First-principles data

SevenNet-0 (machine-learned potential) predicts that Sc2InN3 (space group Immm) has an average volume per atom of 12.0 Å³/atom.
MACE-MPA-0+D3(BJ) (machine-learned potential) predicts that Mg2SnSiN4 (space group I-4) (+1.5% biaxial strain in the (100) plane) has an average volume per atom of 12.4 Å³/atom.
PET-MAD-S 1.6 (machine-learned potential) gives KLaTiNbO6 (space group #216) (uniaxial strain ε = +1.6% along [111]) an average volume per atom of 12.6 Å³/atom.
MEAM (force field) predicts that Pd3Fe (space group #139) has an average volume per atom of 14.2 Å³/atom.
r²SCAN predicts that double perovskite Ba2ZnMoO6 has an average volume per atom of 13.3 Å³/atom.
rev-vdW-DF2 predicts that Ge2SbGaTe5 (space group P3m1) (+1.2% biaxial strain in the (0001) plane) has an average volume per atom of 28.7 Å³/atom.
SevenNet-0 (machine-learned potential) gives CdHg2 (space group #191) an average volume per atom of 25.9 Å³/atom.
PBE gives ordered AlAs0.5Sb0.5 (space group #160) an average volume per atom of 27.2 Å³/atom.